First-principles data

Crystal	Functional	Remark	Result
cubic tantalum carbide (100)/tetragonal TiAlN2 (001) [rock salt (100)] interface	r2SCAN+rVV10	-	work of separation per unit area 2.03 J/m²; shortest interfacial contact distance 2.11 Å; work function difference (film minus the substrate) 2.17 eV
rhombohedral antimony telluride (0001)/trigonal GST (0001) interface	r2SCAN+rVV10	-	work of separation per unit area 0.34 J/m²; shortest interfacial contact distance 3.89 Å; interface dipole 0.02 eV
β-WP2 (010)/antiperovskite potassium auride oxide (110) interface	r2SCAN+rVV10	this method failed a lab check: work of separation	work of separation per unit area 0.55 J/m²
Fm-3m Rb2SnCl6(100) on Fm-3m CdO(100)	r2SCAN+rVV10	-	work of separation per unit area 0.24 J/m²; shortest interfacial contact distance 2.91 Å; interface dipole -0.35 eV
anti-ThCr2Si2-type Gd2BiO2 (101)/β-TeO3 (11-20) interface	r2SCAN+rVV10	this method failed a lab check: work of separation	work of separation per unit area 3.34 J/m²
1T-PdTe2 (0001)/L12 VIr3 (111) interface	r2SCAN+rVV10	-	work of separation per unit area 2.35 J/m²; shortest interfacial contact distance 2.58 Å; work function difference (film minus the substrate) -0.61 eV
β-Mn-type Mo3Al2C (110)/pyrochlore gadolinium titanate (110) interface	r2SCAN+rVV10	this method failed a lab check: work of separation	work of separation per unit area 1.58 J/m²
monoclinic ScAl3N4 (010) [wurtzite (11-20)]/hexagonal silver cobalt oxide (0001) interface	r2SCAN+rVV10	-	work of separation per unit area 2.11 J/m²; shortest interfacial contact distance 2.06 Å; interface dipole -0.77 eV
cubic potassium hexachloropalladate(IV) (100)/tetragonal Ba3In2O6 (001) interface	r2SCAN+rVV10	-	work of separation per unit area 0.31 J/m²; shortest interfacial contact distance 2.67 Å; interface dipole 0.38 eV
orthorhombic ScAlN2 (110) [wurtzite (10-10)]/trigonal beryllium fluoride (10-10) interface	r2SCAN+rVV10	-	work of separation per unit area 1.94 J/m²; shortest interfacial contact distance 1.68 Å; interface dipole -2.43 eV
cubic cobalt disilicide (111)/hexagonal ScAl3C3 (0001) interface	r2SCAN+rVV10	this method failed a lab check: work of separation	work of separation per unit area 1.74 J/m²
Ga-terminated 211 MAX-type Ti2GaC (0001) with a scandium trialuminide (111) overlayer	r2SCAN+rVV10	-	interface separation energy 2.43 J/m²; adhesion energy W_ad (capped at twice the metal's surface energy) 2.43 J/m²; contact angle 52 degrees; interface spacing 2.29 Å
cubic ScAuSn (100)/orthorhombic OsAs2 (101) interface	r2SCAN+rVV10	-	work of separation per unit area 2.15 J/m²; shortest interfacial contact distance 2.57 Å; interface dipole -1.02 eV
cubic TmMg (110)/olivine-type calcium orthogermanate (010) interface	r2SCAN+rVV10	this method failed a lab check: work of separation	work of separation per unit area 1.34 J/m²
hexagonal ruthenium (0001)/body-centered tetragonal indium (001) interface	r2SCAN+rVV10	-	work of separation per unit area 3.00 J/m²; shortest interfacial contact distance 2.70 Å; work function difference (film minus the substrate) 0.95 eV
SrO-terminated cubic perovskite-type strontium titanate (001) with a chromium (110) overlayer	r2SCAN+rVV10	this method failed a lab check: a work of adhesion's change between two substrates	interface separation energy 1.01 J/m²; adhesion energy W_ad (capped at twice the metal's surface energy) 1.01 J/m²; contact angle 133 degrees
tetragonal pentatantalum trisilicide (110)/hexagonal praseodymium (0001) interface	r2SCAN+rVV10	-	work of separation per unit area 3.14 J/m²; shortest interfacial contact distance 2.95 Å; work function difference (film minus the substrate) 0.75 eV
cubic thorium mononitride (110)/tetragonal copper aluminum disulfide (110) interface	r2SCAN+rVV10	this method failed a lab check: work of separation	work of separation per unit area 2.37 J/m²
rhombohedral Pd20Te7 (01-12)/rock-salt holmium arsenide (100) interface	r2SCAN+rVV10	-	work of separation per unit area 1.73 J/m²; shortest interfacial contact distance 2.44 Å; work function difference (film minus the substrate) 0.68 eV
tetragonal thulium oxyiodide (001)/tetragonal lead tetrafluoride (001) interface	r2SCAN+rVV10	-	work of separation per unit area 0.22 J/m²; shortest interfacial contact distance 3.05 Å; interface dipole -2.13 eV
orthorhombic silver metagermanate (011)/tetragonal tin dioxide (100) interface	r2SCAN+rVV10	-	work of separation per unit area 1.32 J/m²; shortest interfacial contact distance 1.94 Å; interface dipole -1.30 eV
monoclinic dicopper tin trisulfide (010)/orthorhombic CsS (101) interface	r2SCAN+rVV10	-	work of separation per unit area 0.68 J/m²; shortest interfacial contact distance 2.49 Å; interface dipole 3.50 eV
W-terminated tungsten carbide-type tungsten carbide (0001) with a chromium (110) overlayer	r2SCAN+rVV10	-	interface separation energy 4.89 J/m²; adhesion energy W_ad (capped at twice the metal's surface energy) 4.89 J/m²; contact angle 56 degrees; interface spacing 2.32 Å
cubic tantalum nitride (100)/trigonal BaMg2As2 (10-11) interface	r2SCAN+rVV10	this method failed a lab check: work of separation	work of separation per unit area 0.95 J/m²